DFT results

| Formula | System | Method | Remark | Site-averaged aa component of the In Born effective charge tensor [e] | Average Born effective charge of In along the b axis [e] | Average c-axis Born charge of indium [e] | Site-averaged aa component of the O Born effective charge tensor [e] | Average Born effective charge of O along the b axis [e] | Average c-axis Born charge of oxygen [e] |
|---|---|---|---|---|---|---|---|---|---|
| perovskite-phase SrHfO₃ with In occupying 1 of the Hf sites and F occupying 1 of the O sites in 8 formula units | lowest arrangement found, stress-free, space group P1, pseudocubic axes a ≤ b ≤ c | PBEsol on r2SCAN+rVV10 geometries | not checked against measurements | 3.72 | 3.76 | 3.20 | -2.69 | -2.69 | -2.58 |